Within r²SCAN, P42/mnm SnO2 with [As_Sn] = 1.1×10²¹ cm⁻³ (4.17% of Sn sites) (periodic array of neutral dopants, at the undoped r2SCAN lattice, no spin-orbit coupling) (remark: the same calculation in HSE06 missed its lab check; the Fermi level is uncertain) is found to have an EF − EV of 2.654 eV and an increase in the optical absorption threshold energy of 1.059 eV.
Within r²SCAN, β-Ga2O3 (C2/m) with Si on 1.67% of the Ga sites (6.3×10²⁰ cm⁻³) (periodic array of neutral dopants, site beside 4 O, at the undoped r2SCAN lattice, no spin-orbit coupling) (remark: the same calculation in HSE06 missed its lab check) is found to have an EF − EV of 3.790 eV, an increase in the optical absorption threshold energy of 0.833 eV, an electron conductivity effective mass of 0.392 m_0 and an unscreened free-carrier plasma energy of 1.49 eV.
GaAs (F-43m) with Se on 3.7% of the As sites (8.1×10²⁰ cm⁻³) (periodic array of neutral dopants, at the undoped r2SCAN lattice, no spin-orbit coupling) was studied in LAK on r2SCAN geometries (remark: the same calculation in HSE06 missed its lab check; the Fermi level is uncertain; the sampled k-points may miss some valleys), where its EF − EV equals 2.034 eV and its increase in the optical absorption threshold energy equals 0.664 eV.
R3m InGaZnO4 with Si substituted for 4% of the In atoms (4.9×10²⁰ cm⁻³) (crystal with Ga and Zn in separate layers, periodic array of neutral dopants, at the undoped r2SCAN lattice, no spin-orbit coupling) was studied in r²SCAN (remark: the same calculation in HSE06 missed its lab check), where its EF − EV equals 2.485 eV, its increase in the optical absorption threshold energy equals 0.743 eV, its electron conductivity effective mass equals 0.358 m_0 and its unscreened free-carrier plasma energy equals 1.38 eV.
Within r²SCAN, Si-substituted GaN (P63mc, Ga-site dopant fraction 1.39%, dopant density 6.1×10²⁰ cm⁻³) (periodic array of neutral dopants, at the undoped r2SCAN lattice, no spin-orbit coupling) (remark: the same calculation in HSE06 missed its lab check) is found to have an EF − EV of 3.287 eV, an increase in the optical absorption threshold energy of 1.082 eV, an electron conductivity effective mass of 0.371 m_0 and an unscreened free-carrier plasma energy of 1.51 eV.
InGaZnO4 (R3m) with Zr on 6.25% of the Ga sites (7.7×10²⁰ cm⁻³) (crystal with Ga and Zn in separate layers, periodic array of neutral dopants, at the undoped r2SCAN lattice, no spin-orbit coupling) was studied in LAK on r2SCAN geometries (remark: the same calculation in HSE06 missed its lab check), where its EF − EV equals 2.989 eV, its increase in the optical absorption threshold energy equals 1.019 eV, its electron conductivity effective mass equals 0.402 m_0 and its unscreened free-carrier plasma energy equals 1.62 eV.
Al-doped ZnO (P63mc, 6.25% of Zn sites substituted, 2.6×10²¹ cm⁻³) (periodic array of neutral dopants, at the undoped r2SCAN lattice, no spin-orbit coupling) was studied in r²SCAN (remark: the same calculation in HSE06 missed its lab check), where its EF − EV equals 2.888 eV, its increase in the optical absorption threshold energy equals 1.886 eV, its electron conductivity effective mass equals 0.592 m_0 and its unscreened free-carrier plasma energy equals 2.48 eV.
Si (Fd-3m) with Bi on 0.463% of the Si sites (2.3×10²⁰ cm⁻³) (periodic array of neutral dopants, at the undoped r2SCAN lattice, no spin-orbit coupling) was studied in r²SCAN (remark: the same calculation in HSE06 missed its lab check), where its EF − EV equals 0.880 eV, its electron conductivity effective mass equals 0.325 m_0 and its unscreened free-carrier plasma energy equals 0.987 eV.
silicon-doped R3m InGaZnO4 with a dopant concentration of 1.4×10²¹ cm⁻³ (11.1% of the indium sites) (crystal with Ga and Zn in separate layers, periodic array of neutral dopants, at the undoped r2SCAN lattice, no spin-orbit coupling) was studied in LAK on r2SCAN geometries (remark: the same calculation in HSE06 missed its lab check), where its EF − EV equals 3.147 eV, its increase in the optical absorption threshold energy equals 1.180 eV, its electron conductivity effective mass equals 0.475 m_0 and its unscreened free-carrier plasma energy equals 1.99 eV.
Within HSE06 on r2SCAN geometries, GaAs:S (F-43m, [S] = 1.4×10²¹ cm⁻³, 6.25% of the As sublattice) (periodic array of neutral dopants, at the undoped r2SCAN lattice, no spin-orbit coupling) (remark: this method missed its lab check; the Fermi level is uncertain; the sampled k-points may miss some valleys) is found to have an EF − EV of 2.120 eV and an increase in the optical absorption threshold energy of 0.877 eV.
Within LAK on r2SCAN geometries, SnO2 (tetragonal, P42/mnm) with 1.56% H occupancy of the O site (8.6×10²⁰ cm⁻³) (periodic array of neutral dopants, at the undoped r2SCAN lattice, no spin-orbit coupling) (remark: the same calculation in HSE06 missed its lab check; the Fermi level is uncertain) is found to have an EF − EV of 3.264 eV and an increase in the optical absorption threshold energy of 1.236 eV.
Within TASK on r2SCAN geometries, R3m InGaZnO4 with Ge substituted for 6.25% of the Zn atoms (7.7×10²⁰ cm⁻³) (crystal with Ga and Zn in separate layers, periodic array of neutral dopants, at the undoped r2SCAN lattice, no spin-orbit coupling) (remark: the same calculation in HSE06 missed its lab check) is found to have an EF − EV of 3.927 eV, an increase in the optical absorption threshold energy of 1.290 eV, an electron conductivity effective mass of 0.503 m_0 and an unscreened free-carrier plasma energy of 2.05 eV.
hydrogen-doped R3m InGaZnO4 with a dopant concentration of 1.4×10²¹ cm⁻³ (2.78% of the oxygen sites) (crystal with Ga and Zn in separate layers, periodic array of neutral dopants, site beside 1 Ga and 3 Zn, at the undoped r2SCAN lattice, site symmetry m, no spin-orbit coupling) was studied in HSE06 on r2SCAN geometries (remark: this method missed its lab check), where its EF − EV equals 4.297 eV, its increase in the optical absorption threshold energy equals 1.315 eV, its electron conductivity effective mass equals 0.492 m_0 and its unscreened free-carrier plasma energy equals 1.95 eV.
germanium (space group Fd-3m) substitutionally doped with bismuth to 3.4×10²⁰ atoms/cm³ (0.781 atomic percent) (periodic array of neutral dopants, at the undoped r2SCAN lattice, no spin-orbit coupling, conduction band edge taken at L) was studied in HSE06 on r2SCAN geometries (remark: this method missed its lab check; the sampled k-points may miss some valleys), where its EF − EV equals 0.984 eV, its increase in the optical absorption threshold energy equals 0.314 eV, its electron conductivity effective mass equals 0.149 m_0 and its unscreened free-carrier plasma energy equals 1.78 eV.
Within LAK on r2SCAN geometries, 3C-SiC (space group F-43m) with 1.56% of the Si atoms replaced by Bi (7.6×10²⁰ cm⁻³) (periodic array of neutral dopants, at the undoped r2SCAN lattice, no spin-orbit coupling) (remark: the same calculation in HSE06 missed its lab check) is found to have an EF − EV of 2.522 eV, an electron conductivity effective mass of 0.355 m_0 and an unscreened free-carrier plasma energy of 1.71 eV.
Within TASK on r2SCAN geometries, P42/mnm SnO2 with [Cl_O] = 1.1×10²¹ cm⁻³ (2.08% of O sites) (periodic array of neutral dopants, at the undoped r2SCAN lattice, site symmetry mm2, no spin-orbit coupling) (remark: the same calculation in HSE06 missed its lab check; another form is close in energy, and other methods may prefer it) is found to have an EF − EV of 3.836 eV, an increase in the optical absorption threshold energy of 1.378 eV, an electron conductivity effective mass of 0.414 m_0 and an unscreened free-carrier plasma energy of 1.96 eV.
Within r²SCAN, GaAs (F-43m) at a substitutional Te doping level of 8.1×10²⁰ cm⁻³ (As-site dopant fraction x = 3.7%) (periodic array of neutral dopants, at the undoped r2SCAN lattice, no spin-orbit coupling) (remark: the same calculation in HSE06 missed its lab check; the sampled k-points may miss some valleys) is found to have an EF − EV of 1.706 eV, an increase in the optical absorption threshold energy of 0.824 eV, an electron conductivity effective mass of 0.205 m_0 and an unscreened free-carrier plasma energy of 2.34 eV.
Within r²SCAN, P-4m2 Si3Ge with 2.08% of the Ge atoms replaced by P (2.5×10²⁰ cm⁻³) (ordered alloy, periodic array of neutral dopants, at the undoped r2SCAN lattice, no spin-orbit coupling) (remark: the same calculation in HSE06 missed its lab check; the sampled k-points may miss some valleys) is found to have an EF − EV of 0.781 eV, an electron conductivity effective mass of 0.441 m_0 and an unscreened free-carrier plasma energy of 0.886 eV.
Within LAK on r2SCAN geometries, Se-substituted GaN (P63mc, N-site dopant fraction 1.39%, dopant density 6.1×10²⁰ cm⁻³) (periodic array of neutral dopants, at the undoped r2SCAN lattice, no spin-orbit coupling) (remark: the same calculation in HSE06 missed its lab check) is found to have an EF − EV of 3.616 eV, an increase in the optical absorption threshold energy of 1.038 eV, an electron conductivity effective mass of 0.376 m_0 and an unscreened free-carrier plasma energy of 1.50 eV.
GaAs (F-43m) at a substitutional Se doping level of 6.9×10²⁰ cm⁻³ (As-site dopant fraction x = 3.12%) (periodic array of neutral dopants, at the undoped r2SCAN lattice, no spin-orbit coupling) was studied in TASK on r2SCAN geometries (remark: the same calculation in HSE06 missed its lab check; the sampled k-points may miss some valleys), where its EF − EV equals 2.174 eV, its increase in the optical absorption threshold energy equals 0.695 eV, its electron conductivity effective mass equals 0.216 m_0 and its unscreened free-carrier plasma energy equals 2.10 eV.
β-Ga2O3:Sn (C2/m) with [Sn] = 3.2×10²¹ cm⁻³ (8.33% of the Ga sites) (periodic array of neutral dopants, site beside 6 O, at the undoped r2SCAN lattice, site symmetry m, no spin-orbit coupling) was studied in TASK on r2SCAN geometries (remark: the same calculation in HSE06 missed its lab check; the Fermi level is uncertain), where its EF − EV equals 5.544 eV and its increase in the optical absorption threshold energy equals 1.492 eV.
Within r²SCAN, R3m InGaZnO4 with Si substituted for 6.25% of the In atoms (7.7×10²⁰ cm⁻³) (crystal with Ga and Zn in separate layers, periodic array of neutral dopants, at the undoped r2SCAN lattice, no spin-orbit coupling) (remark: the same calculation in HSE06 missed its lab check) is found to have an EF − EV of 2.662 eV, an increase in the optical absorption threshold energy of 0.922 eV, an electron conductivity effective mass of 0.396 m_0 and an unscreened free-carrier plasma energy of 1.63 eV.
Within HSE06 on r2SCAN geometries, silicon (space group Fd-3m) substitutionally doped with antimony to 7.7×10²⁰ atoms/cm³ (1.56 atomic percent) (periodic array of neutral dopants, at the undoped r2SCAN lattice, no spin-orbit coupling) (remark: this method missed its lab check) is found to have an EF − EV of 1.343 eV, an electron conductivity effective mass of 0.349 m_0 and an unscreened free-carrier plasma energy of 1.75 eV.
Within HSE06 on r2SCAN geometries, β-Ga2O3 (C2/m) with F on 2.78% of the O sites (1.6×10²¹ cm⁻³) (periodic array of neutral dopants, site beside 3 Ga (1 of them tetrahedral), at the undoped r2SCAN lattice, site symmetry m, no spin-orbit coupling) (remark: this method missed its lab check; another form is close in energy, and other methods may prefer it) is found to have an EF − EV of 5.323 eV, an increase in the optical absorption threshold energy of 1.198 eV, an electron conductivity effective mass of 0.453 m_0 and an unscreened free-carrier plasma energy of 2.20 eV.